Formula & System & Theory & Remark & Result \\
\hline
clean (101)-oriented anatase-type TiO₂ surface & surface Ti atom (bonded to 5 O, and to O of the adsorbate; 0.9 Å below the adsorbate-free surface's top heavy atom; one of 2 alike) beside intact adsorbed Mo(CO)6, θ = 0.86 nm⁻² & r2SCAN ΔSCF on r2SCAN+rVV10 geometries & its lab check passed, but had no case like this; less sure, as electrons probably drifted into a level that the hole pulls down; less sure for a transition metal in a compound & core-level Ti 2p3/2 binding-energy shift (relative to the substrate's own line) -0.14 eV; final-state (screening) part of the Ti 2p3/2 shift (relative to the substrate's own line) 0.18 eV \\
TiSi₂(001) (Strukturbericht C54, clean surface) & surface Ti atom (bonded to H and 8 Si; level with the adsorbate-free surface's top heavy atom) beside intact adsorbed SiH(NMe2)3, θ = 0.64 nm⁻² & RPBE ΔSCF on r2SCAN+rVV10 geometries & its lab check passed, but had no case like this; the thin slab distorts; the surface is metastable, as it has a lower form & core-level Ti 2p3/2 binding-energy shift (relative to the substrate's own line) 0.43 eV \\